Compound & Case & Theory & Remark & C_Q(²H) [MHz] & Electric field gradient asymmetry parameter \\
\hline
a-InGaZnO$_{4}$ (low density, 5.53 g/cc) & H atom (neighbours Zn at 1.59 Å (which has 2 O), Zn at 1.94 Å (2 O); nearest O at 2.79 and 2.85 Å) at an O vacancy holding one H (charge -1; as H on metal; the missing O was bonded to 1 Ga and 2 Zn; nearest metals Zn at 1.2 Å, Zn at 1.8 Å, Ga at 1.9 Å, Zn at 3.3 Å and Ga at 3.8 Å) & r²SCAN & such values missed their lab check, which had only other elements; a learned potential made the glass; it may ionize in a larger cell; metals trap two of the electrons, and in HSE06 such forms are almost never as stable as charge +1 & 0.051 & 0.44 \\
non-crystalline In-Ga oxide of metal composition In:Ga = 1:5 & H atom (of a hydroxyl; nearest O at 0.974 and 2.08 Å; its O has Ga at 1.94 Å (which has 5 O), Ga at 2.02 Å (5 O)) at interstitial H (charge +1; as a hydroxyl; nearest metals Ga at 2.4 Å, Ga at 2.5 Å, Ga at 2.9 Å, In at 3.0 Å and Ga at 3.1 Å) & r²SCAN & such values missed their lab check, which had only other elements; a learned potential made the glass; includes a lasting rearrangement of the glass & 0.273 & 0.06 \\
non-crystalline In-Ga oxide of metal composition In:Ga = 2:1 & H atom (neighbours Ga at 1.56 Å (which has 4 O), In at 2.09 Å (5 O); nearest O at 2.45 and 2.45 Å) at interstitial H (charge -1; as H on metal; nearest metals Ga at 1.6 Å, In at 2.1 Å, Ga at 3.0 Å, Ga at 3.1 Å and Ga at 3.4 Å) & r²SCAN & such values missed their lab check, which had only other elements; a learned potential made the glass; usually not the lowest form at this charge & 0.095 & 0.08 \\
amorphous In2O3 & H atom (neighbours In at 1.89 Å (which has 5 O), In at 2.13 Å (4 O); nearest O at 2.49 and 2.53 Å; H at 1.60 Å) at two interstitial H from a split H2 (charge 0; as one H on metal and a hydroxyl; the metals nearest to either H are In at 1.9 Å, In at 2.1 Å, In at 2.6 Å, In at 2.6 Å and In at 3.1 Å) & LAK on r2SCAN geometries & such values missed their lab check, which had only other elements; a learned potential made the glass; includes a lasting rearrangement of the glass; the sign means little, as η is near 1 & -0.031 & 0.93 \\
non-crystalline In-Zn oxide of metal composition In:Zn = 1:5 & H atom (of a hydroxyl; nearest O at 1.011 and 1.63 Å; its O has Zn at 1.95 Å (which has 4 O), Zn at 2.07 Å (4 O), Zn at 2.17 Å (4 O)) at interstitial H (charge +1; as a hydroxyl; nearest metals Zn at 2.3 Å, Zn at 2.4 Å, Zn at 2.8 Å, Zn at 2.8 Å and Zn at 2.8 Å) & HSE06 on r2SCAN geometries & such values missed their lab check, which had only other elements; a learned potential made the glass & 0.169 & 0.10 \\
amorphous oxide with a metal composition of In:Ga:Zn = 1:1:2 & H atom (neighbours Zn at 1.61 Å (which has 3 O), Zn at 1.68 Å (3 O), In at 2.44 Å (4 O); nearest O at 2.87 and 2.92 Å) at an O vacancy holding two H (charge 0; as two H on metals; the missing O was bonded to 1 In, 1 Ga and 2 Zn; nearest metals In at 2.1 Å, Zn at 2.1 Å, Zn at 2.1 Å, Ga at 2.5 Å and Zn at 3.4 Å) & HSE06 on r2SCAN geometries & such values missed their lab check, which had only other elements; a learned potential made the glass; the sign means little, as η is near 1 & 0.058 & 0.90 \\
non-crystalline In-Zn oxide of metal composition In:Zn = 2:1 & H atom (of a hydroxyl; nearest O at 1.012 and 1.61 Å; its O has In at 2.19 Å (which has 6 O), In at 2.22 Å (6 O), In at 2.25 Å (6 O)) at interstitial H (charge +1; as a hydroxyl; nearest metals In at 2.6 Å, In at 2.7 Å, In at 2.8 Å, In at 2.9 Å and In at 3.0 Å) & HSE06 on r2SCAN geometries & such values missed their lab check, which had only other elements; a learned potential made the glass & 0.165 & 0.06 \\
amorphous oxide with a metal composition of In:Ga:Zn = 3:2:1 & H atom (of a hydroxyl; nearest O at 0.969 and 2.27 Å; its O has Ga at 1.88 Å (which has 4 O), Zn at 2.07 Å (5 O)) at interstitial H (charge +1; as a hydroxyl; nearest metals Ga at 2.4 Å, Zn at 2.5 Å, Ga at 2.8 Å, Zn at 2.9 Å and Ga at 3.1 Å) & r²SCAN & such values missed their lab check, which had only other elements; a learned potential made the glass & 0.290 & 0.05 \\
non-crystalline Ga-Zn oxide of metal composition Ga:Zn = 1:5 & H atom (neighbours Ga at 1.59 Å (which has 3 O), Zn at 1.96 Å (4 O); nearest O at 2.42 and 2.55 Å) at an O vacancy holding one H (charge -1; as H on metal; the missing O was bonded to 1 Ga and 3 Zn; nearest metals Ga at 1.7 Å, Zn at 1.8 Å, Zn at 2.3 Å, Zn at 2.6 Å and Zn at 3.1 Å) & HSE06 on r2SCAN geometries & such values missed their lab check, which had only other elements; a learned potential made the glass; it may ionize in a larger cell; metals trap two of the electrons, and in HSE06 such forms are almost never as stable as charge +1 & 0.077 & 0.09 \\
amorphous oxide with a metal composition of In:Ga:Zn = 1:1:4 & H atom (of a hydroxyl; nearest O at 0.995 and 1.67 Å; its O has Zn at 2.03 Å (which has 4 O), Zn at 2.12 Å (5 O), In at 2.14 Å (5 O)) at interstitial H (charge +1; as a hydroxyl; nearest metals Zn at 2.4 Å, Zn at 2.4 Å, Zn at 2.4 Å, Zn at 2.6 Å and In at 2.7 Å) & LAK on r2SCAN geometries & such values missed their lab check, which had only other elements; a learned potential made the glass; includes a lasting rearrangement of the glass & 0.199 & 0.05 \\
amorphous Ga2O3 & H atom (of a hydroxyl; nearest O at 1.000 and 1.53 Å; its O has Ga at 1.90 Å (which has 5 O), Ga at 2.04 Å (6 O)) at interstitial H (charge -1; as a hydroxyl; nearest metals Ga at 2.4 Å, Ga at 2.4 Å, Ga at 2.6 Å, Ga at 2.6 Å and Ga at 2.6 Å) & HSE06 on r2SCAN geometries & such values missed their lab check, which had only other elements; a learned potential made the glass; metals trap two of the electrons; includes a lasting rearrangement of the glass & 0.181 & 0.03 \\
amorphous oxide with a metal composition of In:Ga:Zn = 5:1:3 & H atom (of a hydroxyl; nearest O at 1.042 and 1.46 Å; its O has In at 2.12 Å (which has 5 O), In at 2.25 Å (6 O), In at 2.44 Å (6 O)) at interstitial H (charge +1; as a hydroxyl; nearest metals In at 2.6 Å, In at 2.6 Å, In at 2.7 Å, In at 2.7 Å and In at 2.8 Å) & HSE06 on r2SCAN geometries & such values missed their lab check, which had only other elements; a learned potential made the glass & 0.111 & 0.11 \\
amorphous In-Ga-Zn oxide (In:Ga:Zn = 1:3:6) & H atom (of a hydroxyl; nearest O at 0.975 and 2.40 Å; its O has Ga at 1.93 Å (which has 4 O), Ga at 1.98 Å (4 O)) at interstitial H (charge +1; as a hydroxyl; nearest metals Ga at 2.4 Å, Ga at 2.5 Å, Zn at 2.8 Å, In at 3.4 Å and Zn at 3.5 Å) & r²SCAN & such values missed their lab check, which had only other elements; a learned potential made the glass & 0.270 & 0.08 \\
amorphous In-Ga oxide (In:Ga = 1:1) & H atom (of a hydroxyl; nearest O at 0.971 and 2.14 Å; its O has Ga at 2.03 Å (which has 5 O), Ga at 2.10 Å (5 O), In at 2.31 Å (6 O)) at interstitial H (charge +1; as a hydroxyl; nearest metals Ga at 2.5 Å, In at 2.6 Å, Ga at 2.6 Å, Ga at 2.7 Å and In at 2.8 Å) & LAK on r2SCAN geometries & such values missed their lab check, which had only other elements; a learned potential made the glass; includes a lasting rearrangement of the glass & 0.274 & 0.04 \\
amorphous oxide with a metal composition of In:Ga:Zn = 4:1:1 & H atom (neighbours In at 1.82 Å (which has 4 O), In at 1.82 Å (2 O); nearest O at 2.45 and 2.66 Å) at an O vacancy holding one H (charge -1; as H on metal; the missing O was bonded to 3 In; nearest metals In at 1.4 Å, In at 2.2 Å, In at 2.6 Å, In at 3.6 Å and Ga at 3.8 Å) & r²SCAN & such values missed their lab check, which had only other elements; a learned potential made the glass; metals trap two of the electrons, and in HSE06 such forms are almost never as stable as charge +1; includes a lasting rearrangement of the glass & 0.081 & 0.17 \\
amorphous oxide with a metal composition of In:Ga:Zn = 3:1:2 & H atom (neighbours Zn at 1.74 Å (which has 4 O), In at 1.75 Å (4 O); nearest O at 2.24 and 2.38 Å) at interstitial H (charge -1; as H on metal; nearest metals Zn at 1.7 Å, In at 1.8 Å, In at 2.8 Å, In at 2.8 Å and Ga at 3.4 Å) & r²SCAN & such values missed their lab check, which had only other elements; a learned potential made the glass; usually not the lowest form at this charge & 0.070 & 0.31 \\